Br-covered Al(110) at a coverage of 1.1 Br atoms/nm², starting from the clean surface, reaction 1/2 Br2(g) → Br(surface), cell area 0.90 nm² by RPBE//r²SCAN+rVV10 (remark: r2SCAN+rVV10 missed its lab check) → avg. reaction energy, zero to current coverage -1.80 eV
originally adsorbate-free amorphous Al2O3 following an uptake of 9.9 HF per nm², reaction HF(g) → HF(surface, split or whole), cell area 1.11 nm² by rev-vdW-DF2//r²SCAN+rVV10 (remark: not checked against measurements; a rebuilt layer, which a real surface needn't reach; one patch of a glass that a learned potential made; the slab may be too thin) → avg. reaction energy, zero to current coverage -1.45 eV, coverage-averaged reaction energy, 7.2 nm⁻² → this coverage -1.20 eV
initially clean anatase TiO2(101) after substitution of 1.7 O atoms per nm², each by 2 Br, reaction O(surface) + Br2(g) → 2 Br(surface) + 1/2 O2(g), cell area 1.16 nm² by RPBE//r²SCAN+rVV10 (remark: not checked against measurements) → avg. reaction energy, zero to current coverage 1.08 eV
initially bare AlN(10-10), after replacing 2.2 N per nm² by 3 Br each, reaction N(surface) + 3 HBr(g) → 3 Br(surface) + NH3(g), 0.93 nm² cell by rev-vdW-DF2//r²SCAN+rVV10 (remark: not checked against measurements) → avg. reaction energy, zero to current coverage -4.49 eV, coverage-averaged reaction energy, 1.1 nm⁻² → this coverage -4.24 eV
fully dehydroxylated, siloxane-bridged α-quartz SiO2(0001) following uptake of 0.7 HF/nm² on the clean surface, reaction HF(g) → HF(surface, split or whole), cell area 1.44 nm² by rev-vdW-DF2//r²SCAN+rVV10 (remark: not checked against measurements; a rebuilt layer, which a real surface needn't reach) → avg. reaction energy, zero to current coverage -1.34 eV
hydroxylated wurtzite ZnO(0001) (5.6 bridging OH nm⁻²) after F substitution of 1.8 OH nm⁻², reaction OH(surface) + 1/2 F2(g) → F(surface) + 1/2 O2(g) + 1/2 H2(g), cell area 1.08 nm² by RPBE//r²SCAN+rVV10 (remark: not checked against measurements; the polar slab has an unscreened field) → avg. reaction energy, zero to current coverage -0.89 eV
Ge(111) with one H on every top Ge atom after H→I exchange of 4.8 per nm², reaction H(surface) + 1/2 I2(g) → I(surface) + 1/2 H2(g), cell area 1.25 nm² by RPBE//r²SCAN+rVV10 (remark: r2SCAN+rVV10 missed its lab check on metals) → avg. reaction energy, zero to current coverage -0.60 eV
initially clean α-MoO3(010) surface after adsorption of 7.0 HF molecules per nm², reaction HF(g) → HF(surface, split or whole), cell area 1.29 nm² by (RPA+rSE)@PBEsol//r²SCAN+rVV10 (remark: not checked against measurements; a rebuilt layer, which a real surface needn't reach; rSE may overbind here; the slab may be too thin) → avg. reaction energy, zero to current coverage -0.58 eV
initially bare monoclinic ZrO2 (-111) surface at a HF coverage of 6.8 nm⁻², reaction HF(g) → HF(surface, split or whole), cell area 1.33 nm² by HSE06//r²SCAN+rVV10 (remark: not checked against measurements; a rebuilt layer, which a real surface needn't reach) → avg. reaction energy, zero to current coverage -1.60 eV, coverage-averaged reaction energy, 5.3 nm⁻² → this coverage -1.56 eV
S-covered Ni(111) at a coverage of 9.6 S atoms/nm², starting from the clean surface, reaction 1/2 S2(g) → S(surface), cell area 0.62 nm² by rev-vdW-DF2//r²SCAN+rVV10 (remark: r2SCAN+rVV10 missed its lab check; a rebuilt layer, which a real surface needn't reach; its electronic state is in doubt) → avg. reaction energy, zero to current coverage -2.25 eV, coverage-averaged reaction energy, 6.4 nm⁻² → this coverage -1.43 eV
initially bare Ag(100), after adsorbing 3.0 Cl per nm², reaction 1/2 Cl2(g) → Cl(surface), 1.33 nm² cell by rev-vdW-DF2//r²SCAN+rVV10 (remark: r2SCAN+rVV10 missed its lab check) → avg. reaction energy, zero to current coverage -1.80 eV, coverage-averaged reaction energy, 0.8 nm⁻² → this coverage -1.81 eV
amorphous HfO2 with 0.8 oxygen atoms per nm² of its clean surface exchanged for fluorine at 2 F per O, reaction O(surface) + F2(g) → 2 F(surface) + 1/2 O2(g), cell area 1.20 nm² by HSE06//r²SCAN+rVV10 (remark: not checked against measurements; one patch of a glass that a learned potential made) → avg. reaction energy, zero to current coverage -6.05 eV
initially bare β-Si3N4(10-10), after adsorbing 9.1 Cl per nm², reaction HCl(g) → Cl(surface) + 1/2 H2(g), 1.32 nm² cell by RPBE//r²SCAN+rVV10 (remark: not checked against measurements; a rebuilt layer, which a real surface needn't reach) → avg. reaction energy, zero to current coverage -0.24 eV
4H-SiC(0001), with one H on each top Si atom, after adsorbing 12.2 O per nm², reaction H2O(g) → O(surface) + H2(g), cell area 0.98 nm² by r²SCAN+rVV10 (remark: this method missed its lab check on metals; a rebuilt layer, which a real surface needn't reach; on the hexagonally stacked one of this polytype's two terraces) → avg. reaction energy, zero to current coverage -2.02 eV
Si0.5Ge0.5(100)-(2×1), with one H on each dimer atom, after adsorbing 0.8 HF per nm², reaction HF(g) → HF(surface, split or whole), 1.23 nm² cell by rev-vdW-DF2//r²SCAN+rVV10 (remark: r2SCAN+rVV10 missed its lab check on metals; a rebuilt layer, which a real surface needn't reach; one random arrangement of the alloy) → avg. reaction energy, zero to current coverage -1.08 eV
Cl-covered Pt(111) at a coverage of 11.2 Cl atoms/nm², starting from the clean surface, reaction Cl(g) → Cl(surface), cell area 0.80 nm² by r²SCAN+rVV10 (remark: this method missed its lab check; a rebuilt layer, which a real surface needn't reach; r2SCAN+rVV10's magnetism here may be an artefact) → avg. reaction energy, zero to current coverage -2.62 eV